Calculated properties

compound	symmetry	system	method	remark	result
hexagonal Y2Co12P7	P-6	Se_P (site 1 of 3), 1 of 14 replaced	r2SCAN	doubtful: the cells may differ in a second way, such as a distortion that only some of them made, so their differences needn't come from the stated change	density of states within about 0.4 eV of the Fermi level 0.473 states/eV per atom; spin polarisation near the Fermi level 20.40 %; net spin moment of the cell 12.53 μB; largest spin moment on one atom 1.263 μB
trigonal HgSbAs	P3m1	Ga_Sb, 1 of 9 replaced	HSE06	doubtful	density of states within about 0.4 eV of the Fermi level 0.208 states/eV per atom
Ta2W2S3Se5	P3m1	neutral S-on-W antisite (site 2 of 2), 36-atom cell	r²SCAN+rVV10	-	density of states within about 0.4 eV of the Fermi level 0.387 states/eV per atom
monoclinic ordered Ni3Si3.5Ge0.5	Pm	-	PBEsol	-	density of states within about 0.4 eV of the Fermi level 0.323 states/eV per atom; energy of mixing from Ni3Si4 and Ni3Ge4 in the R-3m structure 16.84 meV/atom
trigonal Ti8Al2CN5	P-3m1	Ga_Al, dopant: Ga, 16.7%	r2SCAN	-	density of states within about 0.4 eV of the Fermi level 0.325 states/eV per atom
monoclinic HfTa2SnSe8	P2/m	-	HSE06+D3(BJ)	-	density of states within about 0.4 eV of the Fermi level 0.169 states/eV per atom
monoclinic Y2Au2Si3	P21/m	neutral V_Si (3-fold site), 28-atom host supercell	HSEsol	-	density of states within about 0.4 eV of the Fermi level 0.251 states/eV per atom
rutile-type IrO2	-	Se_Ir, dopant: Se, 6.25%	PBEsol	-	density of states within about 0.4 eV of the Fermi level 0.463 states/eV per atom
tetragonal Sr2AgCu3As4	P-4m2	neutral Ag_Cu (4-fold site), 30-atom host supercell	HSE06	-	density of states within about 0.4 eV of the Fermi level 0.276 states/eV per atom
orthorhombic TaCuGe	Pnma	-	LDA	-	density of states within about 0.4 eV of the Fermi level 0.248 states/eV per atom
Co2Ga3	P-3m1	Hg substituting for Ga (11-fold site), 16.7% Hg	r2SCAN	-	density of states within about 0.4 eV of the Fermi level 0.835 states/eV per atom
tetragonal Zr5BN4	I4/m	-	HSE06	-	density of states within about 0.4 eV of the Fermi level 0.227 states/eV per atom